Calculated properties

Task: estimate the DFT-r2SCAN result for an O atom (bonded to 3 In and 1 Ga; to 3 In without the defect; 2.66 Å from the defect) at an O vacancy holding two H (charge +2; as one H on metal and a hydroxyl; the missing O was bonded to 2 In and 1 Ga; nearest metals Ga at 1.7 Å, In at 2.3 Å, In at 2.9 Å, In at 3.3 Å and Zn at 3.4 Å) in amorphous mixed oxide of indium, gallium and zinc in the atomic proportions 3:1:1 (remark: not checked against measurements; a learned potential made the glass; includes a lasting rearrangement of the glass; without the cell's charged background, about 0.2 eV higher per unit of positive charge; with the core hole its sign may differ).
Answer: O 1s BE shift (initial state only) vs. mean O BE of the defect-free film 0.57 eV and initial-state O 1s core-level binding energy shift relative to the same atom in the defect-free structure 0.76 eV

Q: What does r2SCAN ΔSCF on r2SCAN+rVV10 geometries give for a C atom (in C6H18N3Ti; bonded to 3 H and N; 5.1 Å above the adsorbate-free surface's top heavy atom; one of 5 alike) of reacted TiCp(NMe2)3 (split into C6H18N3Ti (on Si and Ti) and C5H5 (on Ti)) on clean C54 TiSi₂(001) surface (areal coverage of 0.64 per square nanometer) (remark: not checked against measurements; the thin slab distorts; the surface is metastable, as it has a lower form; other products may be lower; the hole is probably overscreened in this small cell; a charge-transfer final state, so the main line may lie higher)?
A: The core-level C 1s binding-energy shift (relative to C bonded to 3 H and N in gaseous TiCp(NMe2)3, after adding the adsorbate-free surface's work function) is -0.91 eV and the final-state (screening) part of the C 1s shift (relative to C bonded to 3 H and N in gaseous TiCp(NMe2)3, after adding the adsorbate-free surface's work function) is -1.58 eV.